Pd6GaSb2 (space group P-62m), 121Sb Mössbauer spectrum by r2SCAN => isomer shift against InSb (Sb) 1.08 mm/s, quadrupole coupling (Sb) -6.20 mm/s, field gradient Vzz (Sb) 14.1 ×10²¹ V/m², field gradient's asymmetry (Sb) 0.00
La2Au3Sb (space group Fmmm) by r2SCAN => field gradient Vzz (Sb) -14.9 ×10²¹ V/m², field gradient's asymmetry (Sb) 0.01, quadrupole coupling size (Sb) 196 MHz, highest NQR line (Sb) 58.7 MHz